[r2SCAN meta-GGA] La3Rh2Ge3 [Cmcm]: ρ_calc = 7.58 g/cm3, energy above the lowest-energy combination of other phases = 61 meV per atom, E_coh per atom = 5.21 eV per atom, density of states at the Fermi level = 0.61 per eV per atom
[r2SCAN meta-GGA] Sc3O2N [Immm], (105)-oriented surface: surface energy γ = 1.44 J m-2
[r2SCAN meta-GGA] SmTh3N4 [Pm-3m]: V/N = 17.0 Å³/atom
[revTPSS] Ir4Tc [I4/m]: net magnetization = 0.00 μB per atom
[r2SCAN meta-GGA] Al4FeMn3 [P4/mmm], (001)-oriented surface: surface energy γ = 2.11 J m-2
[r2SCAN meta-GGA] D03-ordered triiron aluminide, (331)-oriented surface: surface energy γ = 2.29 J m-2
[r2SCAN meta-GGA] PaKO3 [Pm-3m], (310)-oriented surface: surface energy γ = 1.12 J m-2
[r2SCAN+rVV10] Sc5Sb2 [Cmcm] (remark: the magnetic order is undecided): largest site-resolved magnetic moment = 0.30 Bohr magnetons, magnetization = 0.03 T, abs((N_↑ − N_↓)/(N_↑ + N_↓)) at EF = 12 %, lowest energy among non-FM spin configurations, referenced to FM = -1 meV per magnetic atom
[r2SCAN+rVV10] hafnium molybdate [P-3m1]: formation energy per atom = -2.55 eV per atom
[r2SCAN meta-GGA] AlV6Ge [Pm-3], (211)-oriented surface: surface energy γ = 2.23 J m-2
[r2SCAN meta-GGA] PbNi6La12 [Im-3], (411)-oriented surface, spin polarization neglected: surface energy γ = 0.91 J m-2
[r2SCAN meta-GGA] Ba3BO3As [P6_3/mmc]: r2SCAN BTE mean free path Λ50 at 50% thermal conductivity accumulation at 300 K = 20.5 nm, direction-averaged phonon thermal conductivity of the isotopically pure crystal at 300 K from the Boltzmann transport equation with r2SCAN = 1.69 W/(m·K), 4-phonon to total scattering rate ratio for heat-carrying modes (phonon BTE, r2SCAN, 300 K) = 10.8 %